Computed values

[LC-ωPBE-D3(BJ)/SMD//B3LYP-D4] Si-Cl bond cleavage in Si(SiH3)3-Cl (cluster model of halogen-etched Si) by aqueous HF2⁻, extra explicit H2O: 3, etchant: 1 mol/L, pathway: direct, no adduct (remark: this method missed its lab check; the change with temperature is unreliable; rough, as its top isn't a saddle): log₁₀(k_TST/s⁻¹) per bond (80 °C, [etchant] = 1 M) = 3.2
[PBE0-D3(BJ)/SMD//B3LYP-D4] the aqueous cleavage of the Si-O bond of Si(OH)F2-OSiH3 (a cluster model of SiO2) by HF with H3PO4, 3 further explicit waters, etchant at 1 mol/L, its parts already together, associative path (remark: this method missed its lab check; the change with temperature is unreliable): per-bond log10 TST rate (rate in s⁻¹) for 1 M preassociated etchant at T = 80 °C = 4.7, per-bond log10 TST rate (rate in s⁻¹) for 1 M preassociated etchant at T = 160 °C = 4.3
[ωB97M-V/C-PCM//B3LYP-D4] the aqueous cleavage of the Si-O bond of Si(OSiH3)2(CH3)-OSiH3 (a cluster model of a low-k organosilicate) by HF2⁻ with NH4⁺, 3 further explicit waters, etchant at 1 mol/L, its parts already together, associative path (remark: this method missed its lab check; the change with temperature is unreliable): per-bond log10 TST rate (rate in s⁻¹) for 1 M preassociated etchant at T = 80 °C = 0.3
[ωB97M-V/C-PCM//B3LYP-D4] Si nitride Si-N bond cleavage by HF2⁻ (Si(OH)2F-NHSiH3 cluster, aqueous phase), 3 additional explicit water molecules, 1 M etchant, associative mechanism (remark: this method missed its lab check; the change with temperature is unreliable; ωB97M-V's Si-N barriers are far below those from measured etch rates): log₁₀(k_TST/s⁻¹) per bond (80 °C, [etchant] = 1 M) = 5.6
[LC-ωPBE-D3(BJ)/SMD//B3LYP-D4] HCl attack on a Sc(OH)2(H2O)-OSc(OH)2(H2O) cluster representing Sc2O3 with Sc–O bond rupture in aqueous medium, extra explicit H2O: 3, etchant: 1 mol/L, preassociated, pathway: metal binds incoming ligand first (remark: this method missed its lab check; the change with temperature is unreliable; the metal has fewer neighbors than in many solids, so may react far more easily than its film; the metal may hold too few waters; ωB97M-V's barriers on metals are below measured ones; forms with a further bridge, which can be much lower, were left out): per-bond log10 TST rate (rate in s⁻¹) for 1 M preassociated etchant at T = 80 °C = 3.3
[PBE0-D3(BJ)/SMD//B3LYP-D4] Si-O bond breaking by H2O, with assistance from HF, in the water-solvated Si(OSiH3)2F-OSiH3 cluster model of SiO2, 3 additional explicit water molecules, 1 M etchant, associative mechanism (remark: this method missed its lab check; the change with temperature is unreliable): log₁₀(k_TST/s⁻¹) per bond (80 °C, [etchant] = 1 M) = 0.7
[ωB97M-V/C-PCM//B3LYP-D4] aqueous-phase reaction of HF with Si(OH)3-SiH3 (Si cluster model) that breaks the Si-Si bond, 1 further explicit water, etchant at 1 mol/L, associative path (remark: this method missed its lab check; the change with temperature is unreliable): log₁₀(k_TST/s⁻¹) per bond (80 °C, [etchant] = 1 M) = -4.6
[LC-ωPBE-D3(BJ)/SMD//B3LYP-D4] two-HF pathway for Si–Ge cleavage in the Si(GeH3)(OH)2-GeH3 model of SiGe in aqueous solution, 3 additional explicit water molecules, 1 M preassociated etchant, associative pathway (remark: this method missed its lab check; the change with temperature is unreliable; ωB97M-V's barriers for Ge and SiGe are far above those from measured etch rates): per-bond log10 TST rate (rate in s⁻¹) for 1 M preassociated etchant at T = 80 °C = -1.5
[r²SCAN-D4/SMD//B3LYP-D4] the aqueous cleavage of the Si-C bond of Si(CH2SiH3)2F-CH2SiH3 (a cluster model of SiC or SiCO) by water, 3 further explicit waters, in pure water, associative path (remark: this method missed its lab check; the change with temperature is unreliable): per-bond log10 TST rate (rate in s⁻¹) in water alone at T = 80 °C = -13.6, per-bond log10 TST rate (rate in s⁻¹) in water alone at T = 160 °C = -10.3
[ωB97M-V/C-PCM//B3LYP-D4] aqueous-phase HF attack cleaving the Si–O linkage of a SiF3-OB(OH)2 cluster representing borosilicate glass, 3 additional explicit water molecules, 1 M etchant, associative mechanism (remark: this method missed its lab check; the change with temperature is unreliable): log₁₀(k_TST/s⁻¹) per bond (80 °C, [etchant] = 1 M) = 5.9
[ωB97M-V/C-PCM//B3LYP-D4] aqueous-phase Ge–O bond scission via O-attack of NH2OH on the GeO2 model cluster Ge(OH)3-OGe(OH)3, 3 additional explicit water molecules, 1 M etchant, associative mechanism (remark: this method missed its lab check; the change with temperature is unreliable): log₁₀(k_TST/s⁻¹) per bond (80 °C, [etchant] = 1 M) = 2.8
[ωB97M-V/C-PCM//B3LYP-D4] the aqueous cleavage of the Si-N bond of Si(NH2)2F-NHSiH3 (a cluster model of silicon nitride) by HF with H3O⁺, 3 further explicit waters, etchant at 1 mol/L, its parts already together, associative path (remark: this method missed its lab check; the change with temperature is unreliable; probably overstates the barrier, as another protonated group would leave first; ωB97M-V's Si-N barriers are far below those from measured etch rates): per-bond log10 TST rate (rate in s⁻¹) for 1 M preassociated etchant at T = 80 °C = 7.6
[LC-ωPBE-D3(BJ)/SMD//B3LYP-D4] aqueous cleavage of the Sb-O bond of Sb(OH)2-OSb(OH)2 (a cluster model of the native oxide of a III-V compound of Sb) by HF2⁻, 3 additional explicit water molecules, 1 M etchant, associative mechanism (remark: this method missed its lab check; the change with temperature is unreliable): log₁₀(k_TST/s⁻¹) per bond (80 °C, [etchant] = 1 M) = 6.4
[LC-ωPBE-D3(BJ)/SMD//B3LYP-D4] the aqueous cleavage of the Si-N bond of Si(NH2)F2-N(SiH3)2 (a cluster model of silicon nitride) by HF with H3O⁺, 3 further explicit waters, etchant at 1 mol/L, its parts already together, associative path (remark: this method missed its lab check; the change with temperature is unreliable; probably overstates the barrier, as another protonated group would leave first; ωB97M-V's Si-N barriers are far below those from measured etch rates): per-bond log10 TST rate (rate in s⁻¹) for 1 M preassociated etchant at T = 80 °C = 7.3
[r²SCAN-D4/SMD//B3LYP-D4] Si-O bond-breaking step for hydrogen silsesquioxane (cluster model SiH2(OH)-OSiH3) reacting with H3PO4 in water, 3 additional explicit water molecules, 1 M etchant, associative mechanism (remark: this method missed its lab check; the change with temperature is unreliable): log₁₀(k_TST/s⁻¹) per bond (80 °C, [etchant] = 1 M) = 2.3, log₁₀(k_TST/s⁻¹) per bond (160 °C, [etchant] = 1 M) = 2.3
[DLPNO-CCSD(T)/CBS//B3LYP-D4 plus ωB97M-V/SMD solvation] breaking of the Si–O bond in the SiO2 model compound Si(OH)2F-OSiH3 by the HO2⁻ ion (its O–O bond remaining unbroken) under aqueous conditions, 3 additional explicit water molecules, 1 M etchant, associative mechanism (remark: this method missed its lab check; the change with temperature is unreliable): log₁₀(k_TST/s⁻¹) per bond (80 °C, [etchant] = 1 M) = 1.9